Computed values

Formula & Symmetry & System & Theory & Remark & Mean density of states in a window of roughly ±0.4 eV centred on E$_F$ [states/eV per atom] \\
\hline
hexagonal Ca$_2$CuP$_2$Pd & P$\bar{6}$m2 & Zr$_{\mathrm{Ca}}$, 1 in every 18 substituted & optB88-vdW & doubtful & 0.277 \\